compound; case; functional; remark; equilibrium charge state for any Fermi level position in the Si gap [e]
an O vacancy with added 2 H near the interface of SiO2 on Si(001) (model 3); 0.3 Å into the Si from interface 1; DFT (r2SCAN); "one site in one model; shallow levels aren't counted"; 0.00